formula  symmetry  system  theory  calculated band gap [eV]
AlIn₂P₂As  No. 156  -3% biaxial strain in the (0001) plane  M06  2.22
AgAuTiMg  No. 216  -  TM  0.00